Computed values

ZrHfO4 (space group Pc), silicon–aluminum complex (Si_Hf–Al_Hf), polar orthorhombic phase, Hf and Zr in alternate (001) planes, charge -1, C1 symmetry, atom: the defect's Si, with 4 O as neighbours
functional: r²SCAN
single-atom spring constant k_max along the stiffest direction with all other atoms clamped: 44.0 eV/Å²
self-force constant along the middle principal axis with the rest of the lattice frozen: 40.6 eV/Å²
on-site IFC (softest axis, other atoms fixed): 31.4 eV/Å²

AlN, titanium–scandium complex (Ti_Al–Sc_Al), charge 0, spin 1/2, about Cs symmetry, nucleus: Al with 4 N at 1.88 to 1.91 Å, 2.98 Å from the atom with the most spin, mean of 2 alike
functional: HSE06
remark: the sign means little, as η is near 1
aluminum-27 nuclear quadrupole coupling eQV_zz/h: 2.65 MHz
ηQ: 0.93

ScAl (space group Pm-3m), dissolved Re, rich limits set by the pure elements or spontaneous vacancies, ignoring other compounds
functional: PBEsol on r²SCAN geometries
remark: the same calculation in r2SCAN missed its lab check; this route is in doubt
equilibrium Ea for Sc-vacancy-assisted diffusion from the ground-state site, Sc-rich: 5.34 eV
equilibrium activation energy for diffusion by the Sc vacancy mechanism, relative to its most stable site (Al-rich limit): 2.54 eV

clean monoclinic HfO2(001) surface, surface Hf atom (bonded to 5 O and H; 0.9 Å below the adsorbate-free surface's top heavy atom) beside intact adsorbed GeH4, coverage 0.95 per nm²
functional: r²SCAN+rVV10
remark: the surface is metastable, as it has a lower form; at best metastable, as a reacted form is lower
shortest Hf–O bond length: 1.97 angstrom
length of the longest hafnium–oxygen bond: 2.26 angstrom
d_Hf-H: 2.26 angstrom